First-principles data

HSE06 gives Ca2TiReO6 (P21/c) a calculated band-gap energy of 1.43 eV. r2SCAN predicts that the (107) surface of Ni3Pd4 (I4/mmm) has a surface energy per unit area of 1.54 J/m². r2SCAN predicts that ScRuN (P3) has a density ρ of 7.24 g cm⁻³, an E_compound − E_competing phases of 124 meV atom⁻¹, a crystal binding energy relative to isolated atoms of 6.37 eV per atom and a density of states at the Fermi level of 0.34 per eV per atom. r2SCAN gives Ti5C2S (Pmmn, #59) a density ρ of 4.50 g cm⁻³, an E_compound − E_competing phases of 94 meV atom⁻¹, a crystal binding energy relative to isolated atoms of 6.12 eV per atom and a density of states at the Fermi level of 0.66 per eV per atom. r²SCAN+rVV10 predicts that monoclinic ZnAs2 (spin-paired calculation) has a density ρ of 5.19 g cm⁻³ and a crystal binding energy relative to isolated atoms of 2.80 eV per atom. In experiments on ZnAs2 (P21/c), the density is 5.08 g/cm³. r²SCAN+rVV10 gives Sr2Hf3S8 (C2/m) a G of 21 GPa and a Young's modulus E of 56 GPa. r²SCAN+rVV10 predicts that Ag4WTe4 (P-1, #2) has a volume of 24.7 A^3/atom. r2SCAN gives Pd3B2 (Pnnm, #58) an enthalpy of formation of -0.15 eV per atom.